Task: estimate the vdW-DF result for WTi3Se5TeS2 in P3m1 (+4.5% shear strain between [1-100] and [0001]) (remark: doubtful: it includes the strain energy of another functional's geometry).
Answer: strain energy per atom 0.965 meV per atom

Task: estimate the rev-vdW-DF2 result for TiMoS4 in P-6m2, #187 (uniaxially strained by -1.5% along [1-100], zero transverse strain).
Answer: strain energy per atom 2.591 meV per atom and applied uniaxial stress (σ > 0 for tension) -2.812 GPa

Task: estimate the PET-MAD-S 1.6 (machine-learned potential) result for ordered Al1.5Ga0.5O3 in Cm, #8 (biaxially strained by -4.5% in the (010) plane, cell otherwise fixed).
Answer: strain energy per atom 63.74 meV per atom and avg. in-plane stress (+ = tension) -25.71 GPa

Q: What does PBE give for marcasite-type RuTe2 in Pnnm (+2.4% uniaxial strain along [100]) (remark: doubtful)?
A: The strain energy per atom is 5.142 meV per atom.

Q: What does PBE give for a 2D form of Bi2Sb4Se3Te6 (+1% in-plane biaxial strain)?
A: The strain energy per atom is 1.261 meV per atom and the average in-plane stress σ2D (+ tensile, − compressive) is 0.744 N/m.

Task: estimate the PET-OMAD-S (machine-learned potential) result for YCr6Ge6 in P6/mmm, #191 (+0.5% strain applied along the [0001] axis).
Answer: strain energy per atom 0.326 meV per atom and applied uniaxial stress (σ > 0 for tension) 1.567 GPa

Task: estimate the PBE+D3(BJ) result for ordered Sn0.75Si0.25 in P3m1, #156 (biaxially strained by -3% in the (0001) plane, cell otherwise fixed).
Answer: strain energy per atom 20.95 meV per atom and avg. in-plane stress (+ = tension) -3.751 GPa

Q: What does PET-MAD-S 1.6 (machine-learned potential) give for SnSi5 in P3m1, #156 (-0.5% isotropic strain within the (0001) plane)?
A: The strain energy per atom is 0.586 meV per atom and the avg. in-plane stress (+ = tension) is -0.844 GPa.

Task: estimate the PET-OMAD-S (machine-learned potential) result for Au2Pb in Fd-3m (+1.6% biaxial strain in the (001) plane, other dimensions held).
Answer: strain energy per atom 6.256 meV per atom and avg. in-plane stress (+ = tension) 2.889 GPa

Task: estimate the r2SCAN result for Ta2O5 in Cm (+4.5% shear strain between [100] and [010]).
Answer: strain energy per atom 5.030 meV per atom and τ 2.751 GPa

Task: estimate the PBE result for CaHfO2F2 in R3m (-2.4% uniaxial strain along [11-20]).
Answer: strain energy per atom 2.640 meV per atom and applied uniaxial stress (σ > 0 for tension) -2.924 GPa

Q: What does PBE give for Ru3Co2Ga5 in R-3m, #166 (+1.5% isotropic strain within the (0001) plane)?
A: The strain energy per atom is 5.701 meV per atom and the avg. in-plane stress (+ = tension) is 4.941 GPa.